Calculated properties

## Sr$_2$NCl (R$\bar{3}$m, #166), at the lattice parameters of Ba$_2$NCl
EV93 results
calculated smallest direct gap: 2.087 eV

## BiSbO4 (I41/a)
r²SCAN+rVV10 results
calculated smallest direct gap: 2.930 eV